Computed values

crystal	space group	experiment	functional	result
SrHfSi3O9	P-6c2	-	r²SCAN	effective hole mass parallel to the ab plane 10 m0; hole effective mass along the c axis 1.3 m0
LiGdSe$_{2}$	#141	-	r²SCAN	effective hole mass parallel to the ab plane 0.86 m0; hole effective mass along the c axis 0.99 m0
PbSn$_{3}$Te$_{4}$	#65	Pb0.25Sn0.75Te (alloy): hole mass = 0.316 m_e (6.5e+20 carriers per cm³, 77 K, electric susceptibility mass, p-type, infrared reflectivity); Pb0.25Sn0.75Te (alloy, NaCl type, Fm-3m): hole mass = 0.316 m_e (6.5e+20 carriers per cm³, 77 K, susceptibility mass, p-type, Drude fit, infrared reflectivity)	r²SCAN+rVV10	hole effective mass along the c axis 0.033 m0; effective mass of holes in the b direction 0.037 m0; a-axis hole effective mass 0.038 m0
Li$_{4}$ZnN$_{3}$H$_{3}$	#44	-	r²SCAN	a-axis hole effective mass 0.35 m0; hole effective mass along the c axis 1.3 m0; effective mass of holes in the b direction 4.6 m0
CsAsF4	P21	-	r²SCAN	effective mass of holes in the b direction 6.2 m0; effective mass of holes at 5° to the c-axis 20 m0
SrPd$_{2}$F$_{6}$	#12	-	r²SCAN+rVV10	effective mass of holes in the b direction 3.6 m0; hole effective mass along the c axis 10 m0
C$_{18}$H$_{48}$Ge$_{5}$	#146	-	r²SCAN+rVV10	effective hole mass parallel to the ab plane 14 m0; hole effective mass along the c axis 11 m0
RaPdO2	Cmcm	-	r²SCAN	hole effective mass along the c axis 0.35 m0; a-axis hole effective mass 9.4 m0; effective mass of holes in the b direction 29 m0
Rb$_{2}$NiMnCl$_{6}$	#166	-	r²SCAN+U+rVV10	effective hole mass parallel to the ab plane 2.3 m0; hole effective mass along the c axis 5.5 m0
AgCuCl$_{6}$	#2	-	r²SCAN+rVV10	effective hole mass along a direction 2 degrees from the crystallographic b axis 1.1 m0; hole mass along an axis tilted 14° from [10$\bar{1}$] 20 m0
Rb$_{2}$AgAlSb$_{2}$	#72	-	r²SCAN+rVV10	hole effective mass along the c axis 0.27 m0; a-axis hole effective mass 0.40 m0; effective mass of holes in the b direction 12 m0
CaV$_{4}$O$_{10}$	#25	-	r²SCAN+U	a-axis hole effective mass 3.9 m0; effective mass of holes in the b direction 41 m0
CaMnInBr$_{5}$	#15	-	r²SCAN+U+rVV10	hole mass along an axis tilted 13° from [101] 1.1 m0; effective mass of holes in the b direction 1.6 m0; hole mass along an axis tilted 8° from [10$\bar{1}$] 8.7 m0
C8H8ClNO	Cc	-	r²SCAN+rVV10	hole effective mass at 3° from the normal to the bc plane 2.5 m0; effective mass of holes at 3° to the c-axis 7.4 m0; effective mass of holes in the b direction 26 m0
Rb3K2TlCl6	C2/m	-	r²SCAN+rVV10	hole effective mass along the c axis 4.1 m0; effective mass of holes in the b direction 4.2 m0
C$_{16}$H$_{18}$ClNO$_{2}$S	#2	-	r²SCAN+rVV10	hole effective mass at 4° from the a axis 3.2 m0; hole mass 3° off the ab-plane normal 6.9 m0; effective hole mass along a direction 11 degrees from the crystallographic b axis 26 m0
YbCrO3	Pnma	-	r²SCAN+U	a-axis hole effective mass 3.3 m0; effective mass of holes in the b direction 4.1 m0; hole effective mass along the c axis 5.1 m0
Cs3PaSe4	Cmmm	-	r²SCAN+rVV10	effective mass of holes in the b direction 0.84 m0; hole effective mass along the c axis 1.0 m0; a-axis hole effective mass 1.5 m0
Fr$_{2}$Al$_{2}$As$_{2}$O$_{7}$	#44	-	r²SCAN	effective mass of holes in the b direction 3.4 m0; a-axis hole effective mass 6.8 m0; hole effective mass along the c axis 29 m0
C8H12O6P2	P21/c	-	r²SCAN+rVV10	hole effective mass at 4° from the a axis 11 m0; effective mass of holes in the b direction 14 m0
CaP4O11	P21/c	-	r²SCAN	a-axis hole effective mass 49 m0
NaBiCu$_{2}$F$_{8}$	#97	-	r²SCAN	effective hole mass parallel to the ab plane 29 m0
SrGaOsO$_{6}$	#149	-	r²SCAN	effective hole mass parallel to the ab plane 2.0 m0; hole effective mass along the c axis 3.3 m0
Ba$_{2}$TaVS$_{6}$	#12	-	r²SCAN	effective mass of holes in the b direction 1.7 m0; hole effective mass at 14° from the normal to the bc plane 1.9 m0; effective mass of holes at 14° to the c-axis 2.7 m0